Calculated properties

## Ru2Ni5Ge2Si2 (space group P3m1), Pt substituting for Ni (next to 1 Ge, 3 Ni, 6 Ru and 4 Si), 1 in 15
r²SCAN results
lattice constant a: 3.962 Å
lattice constant c: 10.15 Å
mean distance from the doped site to its 14 nearest neighbours: 2.689 Å
change in volume per atom: 1.418 %